[r²SCAN+U] cubic MoUBa2O6 (Fm-3m): mean Ba Bader volume = 23.2 Å³, mean U Bader volume = 14.6 Å³, mean Mo Bader volume = 12.0 Å³, mean O Bader volume = 13.6 Å³
[DFT-r2SCAN] Li2MgIr (P-43m): unscreened free-carrier plasma energy ħω_p = 5.25 eV, energy of the lowest-lying plasmon = 6.70 eV, −Re(ε)/Im(ε) at a wavelength of 633 nm = 0.66, opaque-surface solar absorptance α_sol = 34 %, visible light transmittance of a 10 nm film = 27 %, absorptive part ε2 of the interband dielectric function averaged from 800 to 2500 nm = 31
[DFT-r2SCAN] tetragonal AuCu3La2Ge4 (P-4m2): nearest-neighbour bond length d(Cu–Ge) = 2.42 angstrom, nearest-neighbour bond length d(Au–Ge) = 2.57 angstrom, nearest-neighbour bond length d(La–Ge) = 3.27 angstrom
[DFT-r2SCAN] CoRuZnGa (I-4m2): 400–700 nm absorption cross section per volume of a sphere in water in the small-particle limit = 19 μm²/μm³, 700–1350 nm absorption cross section per volume of a sphere in water in the small-particle limit = 5.1 μm²/μm³
[DFT-r2SCAN] rhombohedral Ac3YCs4O8 (R-3m): energy offset between the first and second valence bands = 0.00 eV
[DFT-r2SCAN] Rb3BiNp2O9 (P-3m1): CBM effective mass = 3.90 m0
[DFT-r2SCAN] orthorhombic AlZnCu2Sr (Imm2): L* = 89, a* value = -2, colour coordinate b* = 9, C* (CIELAB color) = 10
[DFT-r2SCAN] rhombohedral PaKN2 (R-3m): CBM effective mass = 2.50 m0